crystal & space group & case & functional & result \\
\hline
CaTi2WO8 & C2/m, No. 12 & (100)-oriented surface, film thickness 3.5 Å & PBEsol & electron affinity (EA) 4.70 eV \\
HgS & Pmmn, No. 59 & (100)-oriented surface, film thickness 6.3 Å & SCAN+rVV10 & electron affinity (EA) 5.03 eV \\
NiAu2In & P4/mmm & Cu substituting for Au, 1 in 16 & r2SCAN & density of electronic states g(E) within roughly 0.4 eV on either side of the Fermi level 0.449 states/eV per atom \\
FeSn & - & thin film exposing the (10-11) face, ≈8-Å-thick layer & PBEsol+DMFT & largest screened d-shell local moment in the paramagnetic phase 2.014 Bohr magnetons; largest equal-time local magnetic moment of any d shell 2.420 Bohr magnetons \\